LaSbTe (P4/nmm) by DFT-LDA (remark: doubtful) => electronic DOS in a window of about ±0.2 eV centered on the Fermi energy 0.229 states/eV per atom